First-principles data

compound, space group, case, theory, calculated band gap [eV]
Lu2Cu2In, "P4/mbm, No. 127", "(100) slab, thickness t = 10.9 Å", r2SCAN+D3(BJ)-ATM, 0.00
RuWO5, "Pmma, No. 51", "(100) slab, thickness t = 5.8 Å", DFT (r2SCAN), 0.00
Cu2HgSnSeS3, "Cm, No. 8", -, LAK, 0.17
SrZrPt2, "P4/mmm, No. 123", -, HISS, 0.00
Zr2MoGe6, "C222, No. 21", "(001) slab, thickness t = 13.7 Å", r2SCAN+SOC, 0.00
Y2NiPdAs2, "Pmc21, No. 26", -, hybrid DFT (HSE06), 0.00
Zr2AuAl2, P4/mbm, "(100) surface, 16.4 Å film", DFT-PBEsol, 0.00
CoAu3Ni3, "Imm2, No. 44", -, hybrid DFT (HSE06), 0.00
ZrAgAl, -, "(001) film, about 11 Å thick (on the ordered crystal's own axes)", hybrid DFT (HSE06), 0.00
Pt5Ag, "P4/mmm, No. 123", -, DFT (r2SCAN), 0.00
Ag2HfCl6, "P-31m, No. 162", "two-dimensional structure, 1-layer", optB88-vdW, 2.66
Mg2AgPd3Zn2, Fmmm, -, DFT-PBEsol, 0.00